First-principles data

- Hg3HfSe2Cl6 [P21/c]: r²SCAN+rVV10 calculated band gap 3.24 eV
- Cd2PdCl8 [C2/m]: HSE06 hybrid DFT calculated band gap 2.25 eV
- Ni9Pd2Pt [P4/mmm]: HSE06 hybrid DFT calculated band gap 0.00 eV
- CsOsF6 [R-3m]: r2SCAN meta-GGA calculated band gap 2.29 eV
- C26H36Cd2N2Se6 [P-1]: HSE06 hybrid DFT calculated band gap 3.40 eV
- CaMnO2 [Pmmn]: HSE06 hybrid DFT calculated band gap 3.78 eV
- C12H12Cu2N2O10 [P-1]: HSE06 hybrid DFT calculated band gap 2.54 eV
- Rb5US5 [C2/m]: HSE06 hybrid DFT calculated band gap 2.51 eV
- Zn2SnO4 [Cmmm]: GW (G₀W₀@r²SCAN) calculated band gap 2.80 eV
- Fe2Rh4Pt3 [P-1]: HSE06 hybrid DFT calculated band gap 0.00 eV
- CsCoInF6 [Imma]: HSE06 hybrid DFT calculated band gap 3.72 eV
- TaFe2Ir [P4/mmm]: HSE06 hybrid DFT calculated band gap 0.00 eV
- Ba2Ce3O8 [C2/m]: HSE06 hybrid DFT calculated band gap 4.30 eV
- Ca4Ni [Pm-3m]: r2SCAN meta-GGA calculated band gap 0.00 eV
- Cs4RbZn3F12 [Im-3m]: HSE06 hybrid DFT calculated band gap 0.00 eV
- Mg3Ni2Ge [Fd-3m]: r2SCAN meta-GGA calculated band gap 0.00 eV
- Sr6CaMn4O13 [P21]: HSE06 hybrid DFT calculated band gap 3.63 eV
- Sc2Pd2BiSb [Pm]: HSE06 hybrid DFT calculated band gap 0.39 eV
- AsTeS2 [P1]: HSE06 hybrid DFT calculated band gap 1.51 eV
- LaAl8 [I4/mmm]: r2SCAN meta-GGA calculated band gap 0.00 eV
- K2NbO2F3 [Pnma]: HSE06 hybrid DFT calculated band gap 4.75 eV
- MnOSe [Pnma]: HSE06 hybrid DFT calculated band gap 0.48 eV
- TlCrBr2F [P4/mmm]: HSE06 hybrid DFT calculated band gap 1.10 eV
- La4Pb3 [I-43d]: HSE06 hybrid DFT calculated band gap 0.00 eV
- LiO2 [Pbca]: HSE06 hybrid DFT calculated band gap 1.84 eV
- BaSb2B2O7 [R32]: HSE06 hybrid DFT calculated band gap 3.59 eV
- AgI4 [P1]: r²SCAN+rVV10 calculated band gap 1.10 eV
- BaRu2Ge2 [Fddd]: r2SCAN meta-GGA calculated band gap 0.00 eV
- Sn3Se3S [P21/m]: HSE06 hybrid DFT calculated band gap 0.11 eV
- BaRuSn4 [I4/mcm]: r2SCAN meta-GGA calculated band gap 0.00 eV
- Hf3TiO8 [I-42m]: HSE06 hybrid DFT calculated band gap 5.16 eV
- Ag2NCl3 [C2/m]: r²SCAN+rVV10 calculated band gap 0.19 eV